Calculated properties

Calculations on CaTe2O5 [No. 14] with PBE+D3 yield a computed direct band gap of 3.31 eV.

Calculations on InCl3 (indium(III) chloride) [No. 12] with vdW-DF2 yield a computed direct band gap of 2.72 eV.